First-principles data

## AlGe2MgY [P3m1], (11-20) surface plane, 8.5 Å film
HISS results
conduction band minimum below the vacuum level: 3.51 eV

## Cl6MnRh [C2], 2D sheet, 2 layers
MS-PBEl results
conduction band minimum below the vacuum level: 6.04 eV

## Sr2AgO2Br [R-3m], (11-20) surface, 8.0 Å film
HSE12s results
conduction band minimum below the vacuum level: 1.50 eV

## Ca4MgTe5 [R-3m], (11-20) surface, 6.6 Å film
DFT (LDA) results
conduction band minimum below the vacuum level: 3.45 eV

## HISr [P4/nmm], 2D sheet, 1 layer
rev-vdW-DF2 results
conduction band minimum below the vacuum level: 2.48 eV

## BrClZr, selenium incorporated on the chlorine sublattice in a sheet, 25% Se
DFT-HSE06 results
remark: doubtful
conduction band minimum below the vacuum level: 4.34 eV

## AuAsTe [Pca21], sheet, 1 layer
HISS results
conduction band minimum below the vacuum level: 3.99 eV

## Br2Cl4Tl2W [C2/m], (110) surface plane, 11.4 Å film
HSEsol results
remark: doubtful
conduction band minimum below the vacuum level: 4.72 eV

## HgZn2SSe2 [Cm], (010) surface, 8.0 Å film
r2SCAN+D4+SOC results
conduction band minimum below the vacuum level: 4.14 eV

## LaO2 [C2/m], (010) surface, 10.2 Å film
r2SCAN+rVV10+SOC results
conduction band minimum below the vacuum level: 0.79 eV

## KUF6 [R-3], (11-20) surface, 11.5 Å film
LDA+U results
conduction band minimum below the vacuum level: 5.44 eV

## SnGeTe2 [Pmc21], sheet, 3 layers
DFT-HSE06 results
remark: doubtful
conduction band minimum below the vacuum level: 3.23 eV